According to DFT (PBEsol), the (11-20) surface of Cr4AlGeC2 in P-6m2 (5.7 Å film) has a theoretical band gap of 0.0 eV.
According to optB88-vdW, orthorhombic MnAl6 has a density of states within about 0.4 eV of the Fermi energy of 0.324 states/eV per atom.
At the DFT (LDA) level, neutral gallium on the cadmium site (Ga_Cd) (site 1 of 3) in Cd3 Ga2 Ge1 O8 in Cm, #8 (28-atom cell, from the pure elements) (remark: doubtful: it includes the strain energy of another functional's geometry) shows a formation enthalpy of -1.8 eV.
According to PET-OMat-S (machine-learned potential), Ni2 Pt1 Rh5 in Cm, #8 has a GH of 111.4 GPa, a Hill-averaged Young's modulus of 286.8 GPa, a highest zone-center phonon frequency of the computed cell of 246.0 cm^-1, a Poisson's ratio νH in the Hill approximation of 0.287, a longitudinal acoustic velocity (polycrystalline average) of 5.427 km/s and a polycrystalline transverse sound velocity of 2.968 km/s.
According to AM05, Zn substituting for Pt in NbPtSi in Pnma (1 in 8) has a density of states within about 0.4 eV of the Fermi energy of 0.507 states/eV per atom.
At the DFT (LDA) level, neutral magnesium on the bismuth site (Mg_Bi) in Au1 Bi2 Mg6 in P-62m, #189 (27-atom cell) shows a density of states within about 0.4 eV of the Fermi energy of 0.303 states/eV per atom.
At the hybrid DFT (HSE06) level, Ir4As4Te3Se in R3 shows a ΔEf of -0.7 eV per atom.
According to DFT (PBEsol), lithium at the gallium position (Li_Ga) (next to 5 Ga) in Ce1 Ga6 Pd1 in P4/mmm, #123 (1 in 24) (remark: doubtful: the cells may be in different spin or electronic states, so their differences needn't come from the stated change) has a total spin moment ms of the cell of 1.461 μ_B.
According to DFT (r2SCAN), the (110) face of Al1 Na1 Se2 in I-42d, #122 (4.7 Å film) has an IP of 5.7 eV.
At the DFT (r2SCAN) level, the (11-20) face of Cr1 Mo1 W1 in P3m1, #156 (8.6 Å film) shows a workfunction of 4.8 eV.
According to DFT (PBEsol), MgZr2Pd9 in P4/mmm has a density of states within about 0.4 eV of the Fermi energy of 0.540 states/eV per atom.
According to DFT (LDA), In2 O8 Sn1 Te1 in Cmmm, #65 has a hole eff. mass (directional harmonic avg.) of 1.496 m_0.
According to hybrid DFT (HSE06), a sheet of SrPb2O2Cl2 in C2/m (1 layer) has an IP of 6.8 eV.
At the hybrid DFT (HSE06) level, the (101) surface of NbCo3Al2 in P4/mmm (10.6 Å film) shows a density of states within about 0.2 eV of the Fermi energy of 0.315 states/eV per atom.
According to DFT (r2SCAN), niobium at the indium position (Nb_In) in CsCl-type PdIn (1 in 16) has a substitutional energy of 1.4 eV.
According to LAK, Ga3 Hf1 in Fmmm, #69 has a density of states within about 0.4 eV of the Fermi energy of 0.251 states/eV per atom.